Calculated properties

KLiPdCl6 in No. 149, (11-20) slab, 6.3 Å film / HSE06 / surface energy γ 0.12 J/m²
HfPd6Zn5 in No. 65, (010) slab, 12.0 Å film / HSE12 / calculated energy band gap 0.00 eV
Hf2TiSe6, sheet / HSE06 / ionization potential (IP) 5.97 eV
VMo3, (010) film, about 9 Å thick ({110} on the underlying cubic axes), with Ti for the outermost V / HSE06 / calculated energy band gap 0.00 eV
Cd7HgSe7Te in No. 156, point defect Au_Cd (site 1 of 7), 1 in 21 / HISS / calculated max. energy gap near EF 0.968 eV / calculated gap between the highest occupied and lowest unoccupied levels 0.000 eV
Ca2NiCu in No. 160 / MACE-MPA-0 (machine-learned potential) / mean atomic volume 26.4 Å³/atom
BaMn2Al9 in P6/mmm, Sn substituting for Al (2-fold site), 5.56% Sn / PBEsol / DOS near EF (about ±0.4 eV) 0.488 states/eV per atom / spin polarisation near the Fermi level -30.71 % / net spin magnetic moment per cell 5.436 μ_B / max. atomic spin moment ms 1.308 μ_B
TiFeP in P-62m, (10-10) surface, 5.1 Å film / HSE06 (remark: doubtful) / electron work function 3.60 eV
BaMg2LaCo in No. 123, neutral point defect V_Co, 30-atom cell / r²SCAN / average nearest-neighbor outward relaxation at the defect site 0.065 Å / largest host-atom relaxation distance 0.276 Å
Pd9In2Sb in No. 123, neutral point defect In_Pd (site 4 of 4), 24-atom cell, from the pure elements / HSE06 (remark: doubtful: it includes the strain energy of another functional's geometry) / defect formation energy -0.42 eV
Nb3MoAl2C2 in No. 156, (11-20) slab, 6.1 Å film / PBEsol / DOS near EF (about ±0.2 eV) 0.747 states/eV per atom
zinc orthotitanate in No. 95, point defect Ag_Zn (6-fold site), 1 in 8 / r2SCAN+D3(BJ) / net spin magnetic moment per cell 1 μ_B / max. atomic spin moment ms 0.460 μ_B
Pd3Se2 in No. 155 / PET-OMat-S (machine-learned potential) / mean atomic volume 19.4 Å³/atom
SrCu3O4 in No. 65, neutral point defect Sr_Cu (site 2 of 2), 32-atom cell / PBEsol / DOS near EF (about ±0.4 eV) 0.303 states/eV per atom / spin polarisation near the Fermi level 0.70 % / net spin magnetic moment per cell 0.981 μ_B / max. atomic spin moment ms 0.433 μ_B
CrFePd3Pt3 in No. 38 / r²SCAN / net spin moment 1.01 μB per atom
SnTaO3 in No. 5, (100) slab, 10.3 Å film / HSE12 (remark: doubtful: it includes the strain energy of another functional's geometry) / surface energy γ 0.67 J/m²
alpha-Zr2N2S, (11-20) slab, 3.6 Å film / r²SCAN / CBM depth below vacuum 3.69 eV
In2Ga2SSe3 in No. 156, point defect Zn_In (next to 1 In and 3 S), 1 in 8 / r2SCAN+D3(BJ) (remark: doubtful: the moment doesn't fit the electron count, so bands are partly filled on this k-mesh) / net spin magnetic moment per cell 0.556 μ_B / max. atomic spin moment ms 0.034 μ_B
ordered Cd0.5Zn0.5Te in No. 156, point defect Hg_Zn, 1 in 9 / r²SCAN / substitutional energy 0.66 eV
Ni3Sn-type Mn3Sn, point defect Ge_Sn, 1 in 6 / HSE06 (remark: doubtful: it includes the strain energy of another functional's geometry) / substitutional energy 0.27 eV
BaLaNO in Pca21, (100) surface, 11.1 Å film / vdW-DF-cx (remark: doubtful: it includes the strain energy of another functional's geometry) / surface energy γ 0.85 J/m²
RbLaSe2 in No. 166, (11-20) slab, 13.2 Å film / r²SCAN / CBM depth below vacuum 2.04 eV
NaSr4B3N6 in No. 229 / DD-PBE0 / calculated max. energy gap near EF 3.898 eV / calculated gap between the highest occupied and lowest unoccupied levels 3.898 eV
Rh3Al in No. 139, (100) slab, 7.6 Å film / HSE06 / DOS near EF (about ±0.2 eV) 0.652 states/eV per atom
LaRhIn in No. 189, (10-10) slab, 19.6 Å film / r²SCAN / surface energy γ 1.05 J/m²
IrIn2O6 in No. 58, (001) slab, 17.4 Å film / r2SCAN+D3(BJ) / DOS near EF (about ±0.2 eV) 0.522 states/eV per atom
In3Al2P3Sb2 in Cm, (010) surface, 6.3 Å film / HSEsol / ionization potential (IP) 5.58 eV
TaMoAs2 in No. 164, (10-10) slab, 5.7 Å film / HSE06 / calculated energy band gap 0.00 eV
HgZn3Te4 in R3m, Bi substituting for Te (site 4 of 4), 1 in 16 / r2SCAN+D3(BJ) (remark: doubtful: the moment doesn't fit the electron count, so bands are partly filled on this k-mesh) / net spin magnetic moment per cell 0.556 μ_B / max. atomic spin moment ms 0.100 μ_B
FePt4Zn in No. 123, (110) slab, 3.9 Å film / PBEsol / DOS near EF (about ±0.2 eV) 0.962 states/eV per atom / spin polarisation near the Fermi level -25.26 % / max. atomic spin moment ms 3.134 μ_B
PbSn4Se5 in C2/m, (100) surface, 12.2 Å film / LAK (remark: doubtful: it includes the strain energy of another functional's geometry) / surface energy γ -0.01 J/m²
Zr2Ta2MoC5 in No. 8, point defect B_C (next to 6 Ta), 1 in 15 / r²SCAN / cell length a 5.568 Å / unit-cell edge length b 3.216 Å / c lattice constant 13.22 Å / mean dopant-site bond length (CN = 6) 2.271 Å / volume change per atom 0.559 %